According to r2SCAN+SOC, a (11$\bar{2}$0) slab of LuAuSi (P$\bar{6}$m2) (6.4 Å film) (remark: doubtful: it includes the strain energy of another functional's geometry) has a specific surface energy of 1.53 J/m2. At the PBEsol level, InAl$_3$P$_2$Sb$_2$ (P3m1) (remark: doubtful: the gap is so narrow that the bands may be inverted) shows a directionally averaged hole effective mass (harmonic mean) of 0.233 m_e. At the PET-OMat-S (machine-learned potential) level, PdAuCu$_2$In$_4$Sn$_8$ (C2/m) shows a transverse sound velocity v$_t$ of the polycrystalline aggregate of 1.073 km/s and a θ$_D$ from the mean sound velocity of 123.2 K. At the PBEsol level, a (100) slab of BaAgSn (P4/nmm) (12.2 Å film) shows a work function Φ of 3.05 eV. At the r²SCAN level, the neutral rubidium vacancy ($\mathrm{V_{Rb}}$) in CsRbK$_2$OI$_2$ (I4mm) (35-atom cell) shows a total spin moment m$_s$ of the cell of 1 Bohr magnetons and a largest on-site spin moment of 0.585 Bohr magnetons. According to PET-MAD-S 1.6 (machine-learned potential), the (110) surface of MgInSnBi (P4mm) (7.3 Å film) has a specific surface energy of 0.38 J/m2. According to PBEsol, NiSnSb (Pmn21) has a mean density of states in a window of roughly ±0.2 eV centred on E$_F$ of 0.313 states/eV per atom. According to PBEsol, a (10$\bar{1}$0) slab of PbSe (P6$_3$/mmc) (14.6 Å film) has an electron affinity of 4.46 eV. When PbSe (Fm-3m) is measured, the electron affinity is 4.2 eV. At the PBEsol level, a neutral yttrium self-interstitial ($\mathrm{Y_{i}}$) in Y$_2$Zn$_4$GaAl$_3$ (P$\bar{4}$m2) (30-atom cell) shows a mean density of states in a window of roughly ±0.4 eV centred on E$_F$ of 0.323 states/eV per atom. At the optB86b-vdW level, a (001) slab of SrZrO$_3$ (C2/c) (11.1 Å film) shows an E$_{vac}$ − E$_{VBM}$ of 5.47 eV. At the N12 level, a (001) slab of Cr$_2$Rh$_5$ (about 10 Å thick ({11-23} on the underlying hexagonal axes), with Au for the outermost Rh) (remark: doubtful) shows a work function Φ of 4.28 eV. According to LDA, a neutral aluminum antisite on the nickel site ($\mathrm{Al_{Ni}}$) in Rh$_3$NiAl$_4$ (P4/mmm) (32-atom cell) has a mean density of states in a window of roughly ±0.4 eV centred on E$_F$ of 0.336 states/eV per atom.